Cd2Ge2SSeTe2 in Pm, #6 was studied in rev-vdW-DF2, where its mean distance from the Cd site to its first shell of neighbours equals 3.130 Å.

Within DFT-PBE, SnCd6SeTe6 in Cm, #8 (remark: doubtful: the result may have an error that comes from the set-up or the analysis) is found to have a mean distance from the Cd site to its first shell of neighbours of 3.016 Å.

Within DFT-PBEsol, Na6ZnCd2 in C2/m, #12 is found to have a mean distance from the Cd site to its first shell of neighbours of 2.601 Å.